| Crystal | Space group | expt. | Method | Result |
|---|---|---|---|---|
| Ti9Sn4C6 | #164 | - | r²SCAN | shear modulus 106 GPa; Young's modulus 259 GPa |
| Cu6MnHfSb6F42 | #148 | - | r²SCANh | volume 14.7 Å³/atom |
| CsSc3S5 | #11 | - | r²SCAN+rVV10 | mean surface energy of the equilibrium shape 0.57 J/m²; share of the equilibrium shape on its main form of face 32 %; flatness of the equilibrium shape 1.12; elongation of the equilibrium shape 1.08; sphericity of the equilibrium shape 0.88; formation energy of a 5 nm particle -2.061 eV per atom |
| Cs3Gd2I9 | #194 | Cs3Gd2I9 (P63/mmc): density = 4.7 g/cm³ (Ce-doped) | r²SCAN+rVV10 | density 4.78 g/cm³; energy above competing phases 4 meV/atom; cohesive energy 3.42 eV/atom |